crystal; space group; theory; unit-cell parameter a [angstrom]; lattice parameter c [angstrom]
Ga2PdPtZr2; P-6m2; DFT (r2SCAN); 4.465; 5.961